Formula & Space group & System & experiment & Theory & Result \\
\hline
CuGaTe2 & P4/mmm & - & - & PBE & mean atomic volume 23.8 Å3/atom \\
ZrWSi$_{2}$ & Pmmm & pressurized to 3 GPa & - & r2SCAN & first-shell Si bond distance (max.) 3.015 angstrom; dilatation ΔV/V -1.774 % \\
cassiterite (SnO$_{2}$) & - & - & band gap 3.5 eV (rutile) & HSE06 & calculated smallest direct gap 2.834 eV \\
PAsO4 & Pnma & -3% biaxial strain in the (100) plane, other dimensions held & - & rev-vdW-DF2 & strain energy 13.92 meV atom⁻¹; ⟨σ$_{∥}$⟩ (tension positive) -5.877 GPa \\